We ran r2SCAN meta-GGA on cubic ScZrNiCu (space group F-43m, #216) and found that its average atomic basin volume of scandium from Bader analysis is 10.9 Å3, its average atomic basin volume of zirconium from Bader analysis is 15.3 Å3, its average atomic basin volume of nickel from Bader analysis is 20.6 Å3 and its average atomic basin volume of copper from Bader analysis is 19.3 Å3.
When CaMg4Sn3 (space group P4/mmm) is calculated with r2SCAN meta-GGA, the average atomic basin volume of calcium from Bader analysis is 17.5 Å3, the average atomic basin volume of magnesium from Bader analysis is 8.0 Å3 and the average atomic basin volume of tin from Bader analysis is 54.3 Å3.
When rhombohedral Sc3Ge2 (space group R-3, #148) is calculated with r2SCAN meta-GGA, the average atomic basin volume of scandium from Bader analysis is 13.4 Å3 and the average atomic basin volume of germanium from Bader analysis is 32.3 Å3.
We ran r²SCAN+rVV10 on AgBi2GeTe4 (space group P2/m) and found that its average atomic basin volume of silver from Bader analysis is 21.1 Å3, its average atomic basin volume of bismuth from Bader analysis is 27.9 Å3, its average atomic basin volume of germanium from Bader analysis is 21.0 Å3 and its average atomic basin volume of tellurium from Bader analysis is 33.9 Å3.
When tetragonal CaNiAs2 (space group I4/mmm, #139) is calculated with r2SCAN meta-GGA, the average atomic basin volume of calcium from Bader analysis is 13.4 Å3, the average atomic basin volume of nickel from Bader analysis is 13.0 Å3 and the average atomic basin volume of arsenic from Bader analysis is 25.1 Å3.
When In2AlCrSe6 (space group C2/c) is calculated with r2SCAN meta-GGA, the average atomic basin volume of indium from Bader analysis is 20.7 Å3, the average atomic basin volume of aluminum from Bader analysis is 5.6 Å3, the average atomic basin volume of chromium from Bader analysis is 11.3 Å3 and the average atomic basin volume of selenium from Bader analysis is 30.9 Å3.
We ran r2SCAN meta-GGA on strontium sulfoapatite (Sr10(PO4)6S) and found that its average atomic basin volume of strontium from Bader analysis is 17.1 Å3, its average atomic basin volume of phosphorus from Bader analysis is 2.8 Å3, its average atomic basin volume of oxygen from Bader analysis is 15.7 Å3 and its average atomic basin volume of sulfur from Bader analysis is 34.4 Å3.
When ScO (space group P63/m) is calculated with r2SCAN meta-GGA, the average atomic basin volume of scandium from Bader analysis is 13.4 Å3 and the average atomic basin volume of oxygen from Bader analysis is 17.4 Å3.
When orthorhombic PdAu2Ga3 (space group Pmc21, #26) is calculated with r2SCAN meta-GGA, the average atomic basin volume of palladium from Bader analysis is 17.9 Å3, the average atomic basin volume of gold from Bader analysis is 20.9 Å3 and the average atomic basin volume of gallium from Bader analysis is 13.6 Å3.
When orthorhombic NiCu5Zn2 (space group Pbam, #55) is calculated with r2SCAN meta-GGA, the average atomic basin volume of nickel from Bader analysis is 12.0 Å3, the average atomic basin volume of copper from Bader analysis is 11.8 Å3 and the average atomic basin volume of zinc from Bader analysis is 11.4 Å3.
When melilite-type Ba2CoSi2O7 is calculated with r²SCAN+U, the average atomic basin volume of barium from Bader analysis is 24.4 Å3, the average atomic basin volume of cobalt from Bader analysis is 12.2 Å3, the average atomic basin volume of silicon from Bader analysis is 2.9 Å3 and the average atomic basin volume of oxygen from Bader analysis is 16.6 Å3.
When tetragonal Ga3Sn (space group I4/mmm, #139) is calculated with r2SCAN meta-GGA, the average atomic basin volume of gallium from Bader analysis is 19.6 Å3 and the average atomic basin volume of tin from Bader analysis is 23.9 Å3.
We ran r2SCAN meta-GGA on trigonal K3ReO5 (space group P3121, #152) and found that its average atomic basin volume of potassium from Bader analysis is 19.6 Å3, its average atomic basin volume of rhenium from Bader analysis is 10.5 Å3 and its average atomic basin volume of oxygen from Bader analysis is 17.2 Å3.
We ran r2SCAN meta-GGA on triclinic V6ZnGa2 (space group P-1, #2) and found that its average atomic basin volume of vanadium from Bader analysis is 12.7 Å3, its average atomic basin volume of zinc from Bader analysis is 15.8 Å3 and its average atomic basin volume of gallium from Bader analysis is 16.6 Å3.
When monoclinic CrTa2SeS5 (space group Cm, #8) is calculated with r²SCAN+rVV10, the average atomic basin volume of chromium from Bader analysis is 9.9 Å3, the average atomic basin volume of tantalum from Bader analysis is 12.4 Å3, the average atomic basin volume of selenium from Bader analysis is 25.2 Å3 and the average atomic basin volume of sulfur from Bader analysis is 23.2 Å3.
We ran r2SCAN meta-GGA on tetragonal La2NiPt3Ga4 (space group P-4m2, #115) and found that its average atomic basin volume of lanthanum from Bader analysis is 21.2 Å3, its average atomic basin volume of nickel from Bader analysis is 15.9 Å3, its average atomic basin volume of platinum from Bader analysis is 24.8 Å3 and its average atomic basin volume of gallium from Bader analysis is 14.6 Å3.
We ran r²SCAN+rVV10 on triclinic C16H12N2OS (space group P-1, #2) and found that its average atomic basin volume of carbon from Bader analysis is 10.6 Å3, its average atomic basin volume of hydrogen from Bader analysis is 6.3 Å3, its average atomic basin volume of oxygen from Bader analysis is 17.6 Å3, its average atomic basin volume of nitrogen from Bader analysis is 14.0 Å3 and its average atomic basin volume of sulfur from Bader analysis is 26.3 Å3.
We ran r2SCAN meta-GGA on cubic ZrNi4Al (space group F-43m, #216) and found that its average atomic basin volume of zirconium from Bader analysis is 13.0 Å3, its average atomic basin volume of nickel from Bader analysis is 13.2 Å3 and its average atomic basin volume of aluminum from Bader analysis is 10.5 Å3.
We ran r2SCAN meta-GGA on rhombohedral TiZn3Ga3 (space group R-3m, #166) and found that its average atomic basin volume of titanium from Bader analysis is 10.8 Å3, its average atomic basin volume of zinc from Bader analysis is 16.8 Å3 and its average atomic basin volume of gallium from Bader analysis is 18.1 Å3.
We ran r2SCAN meta-GGA on hexagonal LaPtSnH2 (space group P63/mmc, #194) and found that its average atomic basin volume of lanthanum from Bader analysis is 21.6 Å3, its average atomic basin volume of platinum from Bader analysis is 23.8 Å3, its average atomic basin volume of tin from Bader analysis is 23.1 Å3 and its average atomic basin volume of hydrogen from Bader analysis is 5.9 Å3.
We ran r²SCAN+rVV10 on Rb2Te2 (space group Pbam) and found that its average atomic basin volume of rubidium from Bader analysis is 27.9 Å3 and its average atomic basin volume of tellurium from Bader analysis is 49.3 Å3.
When trigonal LiSnAsF6 (space group P3, #143) is calculated with r²SCAN+rVV10, the average atomic basin volume of lithium from Bader analysis is 3.1 Å3, the average atomic basin volume of tin from Bader analysis is 22.7 Å3, the average atomic basin volume of arsenic from Bader analysis is 14.7 Å3 and the average atomic basin volume of fluorine from Bader analysis is 15.3 Å3.
We ran r²SCAN+rVV10 on C14H28Co3N6O20P4 (space group P-1) and found that its average atomic basin volume of nitrogen from Bader analysis is 12.8 Å3, its average atomic basin volume of hydrogen from Bader analysis is 3.9 Å3, its average atomic basin volume of cobalt from Bader analysis is 9.3 Å3, its average atomic basin volume of carbon from Bader analysis is 8.8 Å3, its average atomic basin volume of phosphorus from Bader analysis is 3.4 Å3 and its average atomic basin volume of oxygen from Bader analysis is 15.8 Å3.
When tetragonal LaPdGa3Ge (space group I4mm, #107) is calculated with r2SCAN meta-GGA, the average atomic basin volume of lanthanum from Bader analysis is 22.2 Å3, the average atomic basin volume of palladium from Bader analysis is 20.9 Å3, the average atomic basin volume of gallium from Bader analysis is 18.2 Å3 and the average atomic basin volume of germanium from Bader analysis is 23.4 Å3.